DFT results

compound, system, method, remark, result
β-Ga2O3 (010) surface without adsorbates, "C atom (bonded to 3 H and N; one of 4 alike) of intact adsorbed SiMe2(NMe2)2, coverage = 0.73/nm2", HSE06 ΔSCF on r2SCAN+rVV10 geometries, "not checked against measurements; the surface is metastable, as it has a lower form; at best metastable, as a reacted form is lower", "C 1s photoemission peak shift on the binding-energy scale, taking C coordinated to 3 H and one N in vapor-phase SiMe2(NMe2)2 as zero 1.05 eV"
monoclinic zirconium dioxide, "Si(Zr) center, charge q = 0, with off-site relaxation of Si, n_def = 1×10²⁰ cm⁻³", PBEsol (partly with r2SCAN force constants) + T-matrix and Boltzmann transport, the same calculation in r2SCAN missed its lab check; the host's anharmonic force constants fit less well than usual, average rate of phonon scattering by defects at 1.5 THz 6.2 ns⁻¹; average rate of phonon scattering by defects at 2 THz 26 ns⁻¹; average rate of phonon scattering by defects at 3 THz 130 ns⁻¹; average rate of phonon scattering by defects at 4 THz 140 ns⁻¹; average rate of phonon scattering by defects at 6 THz 170 ns⁻¹; average rate of phonon scattering by defects at 8 THz 190 ns⁻¹